Task: estimate the QSGW result for SrSnN$_2$O$_8$ (C2/m).
Answer: theoretical band gap 6.59 eV

Task: estimate the SCAN result for BaAsO3 (Fm-3m).
Answer: theoretical band gap 0.70 eV

Task: estimate the evGW@r²SCAN result for HgZnTe$_2$ (P$\bar{4}$m2) (biaxially strained by -3% in the (001) plane).
Answer: theoretical band gap 0.94 eV

Task: estimate the HSE06 hybrid DFT result for LiLa$_2$CuO$_2$S$_2$ (P$\bar{4}$m2) (biaxially strained by +1.6% in the (100) plane).
Answer: theoretical band gap 3.24 eV

Q: What does HSE06 hybrid DFT give for ZnBeSe$_2$ (I$\bar{4}$2d)?
A: The theoretical band gap is 3.61 eV.

Q: What does HISS+SOC give for Ga$_4$PAs$_2$Sb (I$\bar{4}$2m) (at the lattice parameters of Al$_4$PAs$_2$Sb)?
A: The theoretical band gap is 1.42 eV.

Q: What does HSE06 hybrid DFT give for MgScNiCu (F$\bar{4}$3m)?
A: The theoretical band gap is 0.00 eV.

Q: What does HSE06 hybrid DFT give for ZnCdAt$_4$ (P222$_1$) (+5.4% shear, axes [010] and [001])?
A: The theoretical band gap is 2.60 eV.